near-interface O vacancy in a-Al2O3/β-Ga2O3(-201), site 3.3 Å deep in the β-Ga2O3 layer from interface 1
functional: TASK
remark: one site in one model; shallow levels aren't counted
stable charge with the Fermi level at the VBM of β-Ga2O3: 2 e
favored defect charge state with the Fermi level at EC of β-Ga2O3: 0.00 e

O vacancy with added H near the interface of amorphous SiO2 on β-Ga2O3(-201), site 1.0 Å deep in the β-Ga2O3 layer from interface 1
functional: TASK
remark: one site in one model; shallow levels aren't counted; the passivant doesn't stay bonded at the defect; its depth differs with its charge
stable charge with the Fermi level at the VBM of β-Ga2O3: 3 e
favored defect charge state with the Fermi level at EC of β-Ga2O3: 1 e